Task: estimate the r2SCAN+D3(BJ) result for a 2D sheet of BrClZr [P2$_1$/m, no. 11] (1 ML) (remark: doubtful).
Answer: electron effective mass m* 0.60 m_0

Q: What does r2SCAN give for MgV2Ir3 [P4/mmm]?
A: The lattice parameter along the a axis is 2.835 Å, the unit-cell parameter c is 10.57 Å, the volumetric mass density is 13.74 g/cc, the avg. NN distance r$_{NN}$ is 2.612 Å and the shortest nearest-neighbor distance is 2.553 Å.

Q: What does HSE06 give for a neutral Sn monovacancy (VSn) (site 5 of 8) in Ge$_2$S$_9$SeSn$_8$ [P1, no. 1] (40-atom cell, μ$_i$ = μ$_i$(pure element)) (remark: doubtful: it includes the strain energy of another functional's geometry)?
A: The defect formation enthalpy ΔH$_f$ is 0.0 eV.

Task: estimate the TPSS result for the (110) surface of ordered MgS$_{0.5}$Te$_{0.5}$ [I-42d, no. 122] (8.6 Å thick layer) (remark: doubtful: it includes the strain energy of another functional's geometry).
Answer: surface formation energy 0.4 J/m²

Q: What does HSE12+SOC give for the (010) surface of calcium cadmium antimonide Ca$_2$CdSb$_2$ [Cmc2$_1$, no. 36] (8.6 Å thick layer)?
A: The electron affinity χ is 2.4 eV.

Q: What does SOGGA give for intermetallic Au$_4$Cu [I4/mmm, no. 139] (remark: doubtful: it includes the strain energy of another functional's geometry)?
A: The enthalpy of formation is 0.0 eV atom⁻¹.

Q: What does HSE06 give for the (100) surface of intermetallic NbPt [Pmma, no. 51] (9.2 Å thick layer)?
A: The work function is 4.7 eV.

Q: What does PBEsol give for the zirconium ruthenium oxide Zr$_3$RuO [Cmcm, no. 63]?
A: The average DOS within approximately ±0.2 eV of the Fermi level is 0.581 states/eV per atom, the Hill shear modulus is 75.08 GPa, the Hill-averaged Young's modulus is 196.8 GPa, the VRH Poisson's ratio is 0.311, the speed of sound (longitudinal, polycrystalline) is 5.862 km/s and the shear sound speed (polycrystalline) is 3.071 km/s.

Q: What does SCAN+rVV10 give for the (010) surface of HOSY [P2$_1$/m, no. 11] (3.9 Å thick layer) (remark: doubtful: it includes the strain energy of another functional's geometry)?
A: The surface formation energy is 0.7 J/m².

Task: estimate the r2SCAN result for a substitutional Hf impurity at the Ti site (HfTi) in titanium nitride Ti$_6$N [C2/m, no. 12] (1 of 24 replaced).
Answer: average DOS within approximately ±0.4 eV of the Fermi level 0.828 states/eV per atom

Task: estimate the PBEsol result for Nb substituting for Zr in ZrTiAu6 [C2/m] (1 in 4).
Answer: substitution energy 1.6 eV

Q: What does r2SCAN give for the (100) surface of GeHfTe [P4/nmm, no. 129] (5.8 Å thick layer) (remark: doubtful: it includes the strain energy of another functional's geometry)?
A: The surface formation energy is 1.3 J/m².

Task: estimate the HSE06 result for a substitutional vanadium impurity at the Ti site in intermetallic TiRh$_4$Zn$_2$Al [P4/mmm, no. 123] (1 of 4 replaced).
Answer: substitution energy 1.4 eV

Task: estimate the PBEsol result for intermetallic Co$_3$NiCu$_6$ [C2, no. 5].
Answer: average DOS within approximately ±0.4 eV of the Fermi level 0.755 states/eV per atom, spin polarisation in the vicinity of the Fermi level -51.27 %, highest zone-center phonon frequency of the computed cell 287.9 cm^-1, maximum local spin moment 1.555 μB and alloy formation enthalpy from the Immm parent compounds Co$_2$Cu$_3$ and Ni$_2$Cu$_3$ 1.945 meV atom⁻¹

Q: What does HSE12s give for a (001) slab of molybdenum (Mo) (thickness: approx. 8 Å)?
A: The average DOS within approximately ±0.2 eV of the Fermi level is 0.649 states/eV per atom.

Q: What does r2SCAN give for a neutral C vacancy (site 2 of 3) in Ta5Ti3C8 [C2/m] (32-atom cell)?
A: The average displacement of first-nearest-neighbor atoms away from the defect site is 0.092 Å and the largest displacement magnitude among host-lattice atoms is 0.118 Å.